Calculated properties

InGaZnO₄ in a low-density amorphous state at 5.53 g/cm³, In atom (bonded to 5 O; 3.30 Å from the defect) at an O vacancy (charge +2; the missing O was bonded to 2 In and 1 Ga; nearest metals In at 2.2 Å, Ga at 2.3 Å, In at 2.4 Å, In at 3.3 Å and Ga at 3.6 Å) by r2SCAN meta-GGA (remark: not checked against measurements; a learned potential made the glass; without the cell's charged background, about 0.2 eV higher per unit of positive charge; with the core hole its sign may differ) => initial-state chemical shift of the In 1s binding energy from its mean in the defect-free film -0.05 eV, In 1s BE shift (initial state only, same atom, defective minus pristine) -0.02 eV
amorphous form of In₂O₃, In atom (bonded to 5 O; to 6 O without the defect; 2.01 Å from the defect) at an O vacancy (charge 0; the missing O was bonded to 3 In; nearest metals In at 1.5 Å, In at 2.0 Å, In at 2.3 Å, In at 3.4 Å and In at 3.6 Å) by r2SCAN meta-GGA (remark: not checked against measurements; a learned potential made the glass; it may ionize in a larger cell; with the core hole its sign may differ) => initial-state chemical shift of the In 1s binding energy from its mean in the defect-free film 0.19 eV, In 1s BE shift (initial state only, same atom, defective minus pristine) 0.60 eV